Task: estimate the DFT-r2SCAN result for a (10-10) slab of hexagonal BaThN2 (space group P63/mmc).
Answer: ionization potential 1.94 eV

Q: What does r2SCAN+rVV10 give for a (010) slab of orthorhombic Cd4Te3Se (space group Pmn21)?
A: The ionization potential is 5.56 eV.

Task: estimate the DFT-r2SCAN result for the (100) surface of zircon-type ScAsO4 (space group I41/amd).
Answer: ionization potential 8.03 eV

Task: estimate the DFT-r2SCAN result for a (110) slab of tetragonal Ba2AgScO4 (space group P4/mmm).
Answer: ionization potential 4.90 eV

Q: What does DFT-r2SCAN give for a (100) slab of orthorhombic PbLu2S4 (space group Pnma)?
A: The ionization potential is 5.46 eV.

Task: estimate the r2SCAN+rVV10 result for a (10-14) slab of rhombohedral RbTbO2 (space group R-3m) (remark: 4f levels left out).
Answer: ionization potential 3.80 eV

Task: estimate the DFT-r2SCAN result for a (111) slab of antifluorite Rb2O (space group Fm-3m).
Answer: ionization potential 1.70 eV

Q: What does DFT-r2SCAN give for a (0001) slab of trigonal CaSiTeO6 (space group P312)?
A: The ionization potential is 4.79 eV.

Task: estimate the r2SCAN+U result for a (010) slab of triclinic AgMnF6 (space group P-1).
Answer: ionization potential 9.18 eV

Task: estimate the r2SCAN+rVV10 result for a (11-20) slab of rhombohedral CdZnTeSe (space group R3m).
Answer: ionization potential 5.67 eV

Q: What does DFT-r2SCAN give for the (010) surface of Ba2Ta2O7 (space group Cmcm)?
A: The ionization potential is 7.08 eV.

Task: estimate the DFT-r2SCAN result for the (01-12) surface of Sr3ZnAs2O9 (space group P-3m1).
Answer: ionization potential 5.62 eV